Computed values

- YCoTe [F-43m]: DFT (r2SCAN) crystallographic density D_x 7.44 g cm⁻³, crystal binding energy relative to isolated atoms 4.42 eV atom⁻¹
- iron ditelluride [#205]: DFT (r2SCAN) crystallographic density D_x 6.97 g cm⁻³, decomposition energy ΔE_d (compound minus competing phases) 47 meV per atom, crystal binding energy relative to isolated atoms 3.11 eV atom⁻¹, N(E_F) 0.46 per eV per atom [experimental value: FeTe2 (Pnnm): cohesive energy = 3.02 eV per atom (atomization enthalpy at 298 K, from formation enthalpy); FeTe2 (frohbergite, Pnnm): density = 8.094 g/cm³ (X-ray)]
- CrMoP4 [#8]: DFT (r2SCAN) crystallographic density D_x 5.52 g cm⁻³, decomposition energy ΔE_d (compound minus competing phases) 75 meV per atom, crystal binding energy relative to isolated atoms 4.20 eV atom⁻¹, N(E_F) 0.21 per eV per atom
- Zn3TlO4 [#121]: DFT (r2SCAN) crystallographic density D_x 7.16 g cm⁻³, decomposition energy ΔE_d (compound minus competing phases) 119 meV per atom, crystal binding energy relative to isolated atoms 3.50 eV atom⁻¹, N(E_F) 0.28 per eV per atom
- yttrium tungstate [#14]: DFT (r2SCAN) crystallographic density D_x 6.86 g cm⁻³, decomposition energy ΔE_d (compound minus competing phases) 12 meV per atom, crystal binding energy relative to isolated atoms 6.75 eV atom⁻¹ [experimental value: Y2W3O12 (Pbcn): density = 4.4 g/cm³]
- MoCu2O4 [#148]: r²SCAN+U crystallographic density D_x 4.66 g cm⁻³, decomposition energy ΔE_d (compound minus competing phases) 37 meV per atom
- BiInLiNa [#129]: DFT (r2SCAN) crystallographic density D_x 5.89 g cm⁻³, decomposition energy ΔE_d (compound minus competing phases) 54 meV per atom, crystal binding energy relative to isolated atoms 2.21 eV atom⁻¹, N(E_F) 0.03 per eV per atom
- Mo2Zr2Hf4ON [#139]: DFT (r2SCAN) crystallographic density D_x 11.08 g cm⁻³, crystal binding energy relative to isolated atoms 6.58 eV atom⁻¹, N(E_F) 0.881 per eV per atom
- VLiK2O4 [#14]: DFT (r2SCAN) crystallographic density D_x 2.60 g cm⁻³, decomposition energy ΔE_d (compound minus competing phases) 17 meV per atom, crystal binding energy relative to isolated atoms 4.85 eV atom⁻¹
- Ir3ScH [#221]: SCAN crystallographic density D_x 16.89 g cm⁻³, N(E_F) 0.49 per eV per atom
- AlPt4Ti4Ge3 [#215]: DFT (r2SCAN) crystallographic density D_x 9.54 g cm⁻³, decomposition energy ΔE_d (compound minus competing phases) 31 meV per atom, crystal binding energy relative to isolated atoms 5.66 eV atom⁻¹, N(E_F) 0.94 per eV per atom
- TiGe3 [#221]: DFT-PBEsol crystallographic density D_x 6.71 g cm⁻³, decomposition energy ΔE_d (compound minus competing phases) 339 meV per atom, N(E_F) 0.78 per eV per atom
- Mo3VO11F [#1]: r²SCAN+U crystallographic density D_x 4.25 g cm⁻³, decomposition energy ΔE_d (compound minus competing phases) 16 meV per atom
- zinc hexafluorogermanate [#148]: DFT (r2SCAN) crystallographic density D_x 4.42 g cm⁻³, decomposition energy ΔE_d (compound minus competing phases) -108 meV per atom, crystal binding energy relative to isolated atoms 3.95 eV atom⁻¹
- HfSr2O4 [#55]: DFT (r2SCAN) crystallographic density D_x 6.68 g cm⁻³, decomposition energy ΔE_d (compound minus competing phases) 47 meV per atom, crystal binding energy relative to isolated atoms 6.46 eV atom⁻¹
- KLaP2S6 [P21/c]: r²SCAN+rVV10 crystallographic density D_x 2.99 g cm⁻³, decomposition energy ΔE_d (compound minus competing phases) -33 meV per atom, crystal binding energy relative to isolated atoms 4.28 eV atom⁻¹
- GeV3O9 [#9]: r²SCAN+U crystallographic density D_x 3.24 g cm⁻³, decomposition energy ΔE_d (compound minus competing phases) 56 meV per atom
- Ir6VTa [#225]: DFT (r2SCAN) crystallographic density D_x 20.05 g cm⁻³, decomposition energy ΔE_d (compound minus competing phases) 29 meV per atom, crystal binding energy relative to isolated atoms 7.52 eV atom⁻¹, N(E_F) 0.38 per eV per atom
- Re2CrMgLi2B6P12 [#8]: DFT (r2SCAN) crystallographic density D_x 4.61 g cm⁻³, decomposition energy ΔE_d (compound minus competing phases) 87 meV per atom, crystal binding energy relative to isolated atoms 4.68 eV atom⁻¹
- InBiSe2 [#5]: r²SCAN+rVV10 crystallographic density D_x 6.36 g cm⁻³, crystal binding energy relative to isolated atoms 3.06 eV atom⁻¹
- mercuric sulfate [#31]: r²SCAN+rVV10 crystallographic density D_x 6.53 g cm⁻³, decomposition energy ΔE_d (compound minus competing phases) -80 meV per atom, crystal binding energy relative to isolated atoms 3.73 eV atom⁻¹ [experimental value: density = 6.47 g/cm³ (rhombic, 293 K)]
- Cu2GeSb [#187]: DFT (r2SCAN) crystallographic density D_x 7.69 g cm⁻³, decomposition energy ΔE_d (compound minus competing phases) 92 meV per atom, crystal binding energy relative to isolated atoms 3.46 eV atom⁻¹, N(E_F) 0.35 per eV per atom
- ReVS4 [#62]: r²SCAN+rVV10 crystallographic density D_x 5.77 g cm⁻³, decomposition energy ΔE_d (compound minus competing phases) 6 meV per atom, crystal binding energy relative to isolated atoms 5.12 eV atom⁻¹
- B3ON2F [#59]: r²SCAN+rVV10 crystallographic density D_x 2.31 g cm⁻³, crystal binding energy relative to isolated atoms 6.56 eV atom⁻¹